Simulation summary

| Crystal | Symmetry | Functional | Result | observed |
|---|---|---|---|---|
| LaMg₂Sr | P4/mmm | GGA-PBEsol | ρ_calc 3.525 g/cm^3; average nearest-neighbor distance 3.434 Å; lattice parameter a 4.043 Å; c-axis length 7.931 Å; mean La-site bond distance (CN = 8) 3.386 Å | - |
| Ir₃NiSc₄ | I4/mmm | r²SCAN | ρ_calc 10.33 g/cm^3; average nearest-neighbor distance 2.766 Å; lattice parameter a 4.481 Å; c-axis length 13.05 Å; mean Ni-site bond distance (CN = 8) 2.764 Å | - |
| Ba₃Se₉SrTa₂ | P3̄m1 | r²SCAN | ρ_calc 5.563 g/cm^3; average nearest-neighbor distance 2.726 Å; lattice parameter a 7.288 Å; c-axis length 10.20 Å; average distance from the Se site to its first coordination shell 2.586 Å | - |
| Hg₄SSe₄Zn | R3m | r²SCAN | ρ_calc 7.362 g/cm^3; average nearest-neighbor distance 2.571 Å; lattice parameter a 4.254 Å; c-axis length 52.50 Å; mean Hg-site bond distance (CN = 4) 2.637 Å | - |
| AlAs₂B₃Sb₂ | Cm | r²SCAN | ρ_calc 5.154 g/cm^3; average nearest-neighbor distance 2.197 Å; lattice parameter a 12.28 Å; lattice constant b 3.676 Å; c-axis length 6.558 Å; β (conventional cell) 99.65 deg | - |
| Cu₂V₃ | I4/mmm | r²SCAN | ρ_calc 7.411 g/cm^3; average nearest-neighbor distance 2.516 Å; average distance between Cu and its 13 nearest neighbours 2.674 Å | - |
| AuCa₂Cu | P4/mmm | r²SCAN | ρ_calc 6.212 g/cm^3; average nearest-neighbor distance 3.093 Å; lattice parameter a 5.032 Å; c-axis length 3.597 Å; mean Cu-site bond distance (CN = 8) 3.093 Å | - |
| La6As2Se3S | C2 | r²SCAN | ρ_calc 6.098 g/cm^3; average nearest-neighbor distance 3.016 Å; lattice parameter a 7.472 Å; lattice constant b 12.94 Å; c-axis length 7.476 Å; β (conventional cell) 109.4 deg | - |
| Ga3ScO6 | R-3 | r²SCAN | ρ_calc 5.532 g/cm^3; average nearest-neighbor distance 1.931 Å; lattice parameter a 8.520 Å; c-axis length 10.03 Å; mean Ga-site bond distance (CN = 6) 2.039 Å | - |
| Nb3Pd | Cmmm | r²SCAN | ρ_calc 9.353 g/cm^3; average nearest-neighbor distance 2.773 Å; lattice parameter a 3.420 Å; lattice constant b 4.406 Å; c-axis length 9.077 Å; minimum pair distance r_min around Pd sites 2.767 Å | - |
| AcKSe₄Sn₂ | I4/mmm | HSE | ρ_calc 5.637 g/cm^3; average nearest-neighbor distance 3.089 Å; lattice parameter a 6.216 Å; c-axis length 12.50 Å; average distance between Sn and its 6 nearest neighbours 3.114 Å | - |
| C₄NbVW₂ | Cmm2 | r²SCAN | ρ_calc 11.12 g/cm^3; average nearest-neighbor distance 2.176 Å; lattice parameter a 5.612 Å; lattice constant b 5.853 Å; c-axis length 5.086 Å; mean V-site bond distance (CN = 6) 2.203 Å | - |
| LaThSe4Cl4 | C2 | r2SCAN+D3(BJ) | ρ_calc 4.665 g/cm^3; average nearest-neighbor distance 2.579 Å; lattice parameter a 6.867 Å; lattice constant b 14.21 Å; c-axis length 6.748 Å; β (conventional cell) 116.4 deg | - |
| Ag₂BaSe₂ | P3̄m1 | HSE | ρ_calc 6.313 g/cm^3; average nearest-neighbor distance 2.865 Å; lattice parameter a 4.557 Å; c-axis length 7.473 Å; mean Ba-site bond distance (CN = 6) 3.252 Å | - |
| Ca4Sc4Ga2O13 | I-42m | r²SCAN | ρ_calc 2.889 g/cm^3; average nearest-neighbor distance 1.980 Å; lattice parameter a 9.175 Å; c-axis length 9.389 Å; average distance between Sc and its 4 nearest neighbours 1.974 Å; average distance between Ga and its 4 nearest neighbours 1.845 Å | - |
| MoS₂Se₂Sn | Pm | r2SCAN+rVV10 | ρ_calc 5.300 g/cm^3; average nearest-neighbor distance 2.471 Å; lattice parameter a 5.811 Å; lattice constant b 3.535 Å; c-axis length 6.665 Å; β (conventional cell) 92.08 deg | - |
| Al₄Cu₂Rh | Cmmm | r²SCAN | ρ_calc 5.627 g/cm^3; average nearest-neighbor distance 2.528 Å; lattice parameter a 6.081 Å; lattice constant b 8.094 Å; c-axis length 4.052 Å; mean Rh-site bond distance (CN = 12) 2.650 Å | - |
| Cs2ZnSn | Cmcm | HSE | ρ_calc 4.145 g/cm^3; average nearest-neighbor distance 3.266 Å; lattice parameter a 12.13 Å; lattice constant b 8.408 Å; c-axis length 7.069 Å; average distance between Sn and its 2 nearest neighbours 2.609 Å | - |
| As₇NSi₄ | R3 | r²SCAN | ρ_calc 5.310 g/cm^3; average nearest-neighbor distance 2.240 Å; lattice parameter a 8.294 Å; c-axis length 10.25 Å; mean nearest-neighbour (NN) separation for nitrogen 1.973 Å; mean nearest-neighbour (NN) separation for arsenic 2.359 Å | - |
| Cd2Cl3Br | Pmm2 | r2SCAN+D3(BJ) | ρ_calc 4.311 g/cm^3; average nearest-neighbor distance 2.612 Å; lattice parameter a 3.901 Å; lattice constant b 5.309 Å; mean Cd-site bond distance (CN = 4) 2.642 Å | - |
| AlV | R3̄m | r²SCAN | ρ_calc 4.498 g/cm^3; average nearest-neighbor distance 2.726 Å; lattice parameter a 2.733 Å; c-axis length 13.34 Å; minimum pair distance r_min around V sites 2.726 Å | - |
| Al₂Hf₃W | P3̄m1 | r²SCAN | ρ_calc 11.59 g/cm^3; average nearest-neighbor distance 2.821 Å; lattice parameter a 4.701 Å; c-axis length 5.788 Å; mean W-site bond distance (CN = 14) 3.041 Å | - |
| C16 FeZr₂ | - | GGA-PBEsol | ρ_calc 7.346 g/cm^3; average nearest-neighbor distance 2.673 Å; lattice parameter a 6.178 Å; c-axis length 5.645 Å; mean Zr-site bond distance (CN = 15) 3.145 Å | a = 6.385, c = 5.596 Å (Al2Cu type) |
| Na₂O₆SSi | R3 | r²SCAN | ρ_calc 3.449 g/cm^3; average nearest-neighbor distance 1.798 Å; lattice parameter a 4.633 Å; c-axis length 15.70 Å; mean S-site bond distance (CN = 6) 1.684 Å | - |
| Sc4IrAu | P4/mmm | GGA-PBEsol | ρ_calc 7.873 g/cm^3; average nearest-neighbor distance 2.828 Å; lattice parameter a 3.168 Å; c-axis length 11.96 Å; average distance from the Sc site to its first coordination shell 3.129 Å | - |
| Ag₄Cu₂Ni | I4/mmm | r²SCAN | ρ_calc 9.308 g/cm^3; average nearest-neighbor distance 2.645 Å; lattice parameter a 5.610 Å; c-axis length 6.997 Å; mean Ag-site bond distance (CN = 10) 2.709 Å | - |
| LaRbSeTe | R3m | r²SCAN | ρ_calc 4.749 g/cm^3; average nearest-neighbor distance 3.227 Å; lattice parameter a 4.594 Å; c-axis length 24.73 Å; mean Rb-site bond distance (CN = 6) 3.598 Å | - |
| CaSb₂Zr | R3m | r²SCAN | ρ_calc 5.416 g/cm^3; average nearest-neighbor distance 2.999 Å; lattice parameter a 4.215 Å; c-axis length 22.41 Å; mean Zr-site bond distance (CN = 6) 2.950 Å | - |
| AgAuIn₂ | I4mm | GGA-PBEsol | ρ_calc 10.50 g/cm^3; average nearest-neighbor distance 2.852 Å; lattice parameter a 3.264 Å; c-axis length 15.87 Å; mean Au-site bond distance (CN = 12) 2.994 Å | - |
| Pd2NiGa | P4/mmm | GGA-PBEsol | ρ_calc 10.65 g/cm^3; average nearest-neighbor distance 2.624 Å; lattice parameter a 3.880 Å; c-axis length 3.533 Å; mean Pd-site bond distance (CN = 8) 2.624 Å | - |
| C₄CdN₈Zn₃ | R3̄m | r²SCAN | ρ_calc 4.318 g/cm^3; average nearest-neighbor distance 1.476 Å; lattice parameter a 6.644 Å; c-axis length 14.14 Å; average distance between Cd and its 6 nearest neighbours 2.329 Å; average distance between Zn and its 6 nearest neighbours 2.195 Å | - |
| CuEuIrZn | R3m | GGA-PBEsol | ρ_calc 10.31 g/cm^3; average nearest-neighbor distance 2.575 Å; lattice parameter a 4.270 Å; c-axis length 14.48 Å; mean Eu-site bond distance (CN = 14) 3.242 Å | - |